Calculated properties

r²SCAN run on Hf at the Σ5 (210)/[001] symmetric tilt GB in body-centred cubic Mo, most favorable segregation site, 1 solute per 0.89 nm² finished: shortest Hf-Mo distance from the solute = 2.82 Å, Bader charge of the Hf solute = 1.31 e, Voronoi volume of the Hf solute = 19.0 Å³